First-principles data

Ta-site Pb in Ta2Co [I4/mcm] (dopant: Pb, 25%) was studied in r2SCAN, where its lattice constant a equals 6.157 angstrom, its c equals 5.093 angstrom, its ⟨d_NN⟩ (dopant site, 15-fold coordination) equals 3.032 angstrom and its relative variation of the volume per atom equals 5.144 %.

Within r2SCAN, In5N2As3 [Imm2] is found to have a lattice constant a of 3.974 angstrom, a b of 20.43 angstrom and a c of 5.517 angstrom.